{"formula": "cubic diamond (carbon)", "case": "point defect Hg_{C}, charge +1, spin 3/2, about Td symmetry, nucleus: Hg with 4 C at 1.94 Å, part of the defect, 1.94 Å from the atom with the most spin", "xc": "PBEsol on HSE06 geometries", "remark": "the isotropic part lacks core polarization", "isotropic hyperfine constant a_iso of mercury-199 [MHz]": -523, "anisotropic ¹⁹⁹Hg hyperfine constant b (A∥ = a + 2b) [MHz]": 0.00}
{"formula": "the gas-phase abstraction TaH3Cp2 + F → TaH2Cp2 + HF", "xc": "ωB97X-D3(BJ)", "reacting Ta-H bond length in reactant 1 [Å]": 1.77, "MBO(Ta–H) for the reacting bond in the first reactant": 0.92, "Hirshfeld atomic charge on tantalum in reactant 1 [e]": 0.25}
{"formula": "β-Si3N4(0001) with 6.0 × 10¹⁴ NH2/cm² and 6.0 × 10¹⁴ NH/cm²", "case": "etch step (*N)2(*NH)SiCl + HCl(g) + H2O(g) → (*N)(*NH)SiCl2 + *NH + H2O(g) (HCl breaking the Si-N back bond (to *N), with H2O as the proton's relay), A_cell = 1.50 nm²", "xc": "r²SCAN+rVV10", "remark": "not checked against measurements", "ΔE (separated reactants → separated products) [eV]": 1.91, "energy of the separated products relative to the separated reactants for the best site found [eV]": 0.72, "energy of reaction from infinitely separated reactants to surface-bound products prior to desorption [eV]": 1.39}
{"formula": "h-boron nitride", "sg": "P63/mmc, hexagonal", "case": "nearest-neighbor N_{B}–C_{B} pair, charge state 0, C1 symmetry, experimental lattice parameters", "xc": "RPBE", "smallest bond length r(C–N) at the defect centre [Å]": 1.294, "interatomic distance d_N–N from the defect N, averaged over 2 adjacent N atoms [Å]": 1.418}
{"formula": "OsAl", "sg": "Pm-3m", "case": "Cd migration by the vacancy mechanism, on Os's site, paired with a vacancy of Os", "xc": "PBEsol on r²SCAN geometries", "remark": "not checked against measurements", "solute–vacancy binding energy (positive = attractive) [eV]": 0.26}
{"formula": "NH2/H-terminated Si(100)-(2×1) (one of each per dimer, all NH2 on the same side of the dimer row)", "case": "F atom (in F4S, which has no bond to the surface; bonded to S; accepting an H bond from N; one of 2 alike) of reacted SF6 (split into F4S (with no bond to the surface) and 2 × F (on Si)), at a coverage of 0.85/nm²", "xc": "HSE06 ΔSCF on r²SCAN+rVV10 geometries", "remark": "its lab check passed, but had no case like this; other products may be lower", "F 1s core ionization energy (relative to the vacuum level of the surface with no adsorbate, calibrated using one experimental peak) [eV]": 690.30}
{"formula": "aqueous equilibrium [Sn(H2O)5]²⁺ + I⁻ ⇌ [SnI(H2O)5]⁺", "xc": "ωB97M-V/SMD//B3LYP-D4 with no outer waters", "remark": "this method missed its lab check; the method's mean absolute error on like measurements is 9.3 log units; a structure keeps a stray imaginary mode", "log10 K_assoc at T = 25 °C": 3.5, "standard molar Gibbs energy of reaction at 25 °C [kJ mol⁻¹]": -20.1}
{"formula": "indium monophosphide", "case": "point defect Ir_{In}, charge +2, atom: In with 4 P at 2.54 to 2.66 Å, 4.1 Å from the defect", "xc": "r²SCAN ΔSCF", "remark": "such values missed their lab check, which had only other elements; one k-point can split like atoms by about 0.3 eV", "binding-energy shift of the In 3d photoemission peak from its position in the defect-free material [eV]": 0.40, "In 3d initial-state CLS vs. defect-free bulk [eV]": 0.48, "screening contribution to the In 3d binding-energy shift with respect to the pristine crystal [eV]": -0.08}